DFT-r2SCAN predicts that RbCrSe2 (R-3m) (on the lattice of CsCrSe2) has a total magnetic moment per atom of 0.75 μB per atom.